Ti3Ir3GeSi2 (space group P-62m, No. 189) | WC | density of states within about 0.2 eV of the Fermi level 0.704 states/eV per atom
ReMoTe4 (space group P-6m2, No. 187) | r2SCAN+rVV10 | density of states within about 0.2 eV of the Fermi level 0.604 states/eV per atom
ZnAl2S4, 2D form | DFT (LDA) | density of states within about 0.2 eV of the Fermi level 0.166 states/eV per atom
W2Al3 (space group Fmmm, No. 69) | DFT-PBE | density of states within about 0.2 eV of the Fermi level 0.479 states/eV per atom
TaSi4C3Ge2 (space group P3m1, No. 156), at 2 gigapascals | rVV10 | density of states within about 0.2 eV of the Fermi level 0.291 states/eV per atom
fluorite-type CoSi2 (space group Fm-3m) | WC | density of states within about 0.2 eV of the Fermi level 0.350 states/eV per atom | mean Fermi velocity 7.375 10⁵ m/s
B2 ScAg (space group Pm-3m, No. 221) | DFT (r2SCAN) | density of states within about 0.2 eV of the Fermi level 0.709 states/eV per atom | mean Fermi velocity 5.288 10⁵ m/s
Cs2ZrPAs (space group Immm, No. 71) | DFT-PBE | density of states within about 0.2 eV of the Fermi level 1.140 states/eV per atom
TiMoAl2 (space group Pmmm, No. 47), at 3 gigapascals | WC | density of states within about 0.2 eV of the Fermi level 0.553 states/eV per atom
TaNb3VN5 (space group R3m, No. 160), at 4 gigapascals | DFT (r2SCAN) | density of states within about 0.2 eV of the Fermi level 0.524 states/eV per atom
IrCuCd4Al2 (space group R3m, No. 160) | DFT-PBE | density of states within about 0.2 eV of the Fermi level 0.375 states/eV per atom
KEuPt2As2 (space group P-3m1, No. 164) | DFT-PBEsol (remark: doubtful) | density of states within about 0.2 eV of the Fermi level 1.183 states/eV per atom | spin polarisation near the Fermi level 30.59 %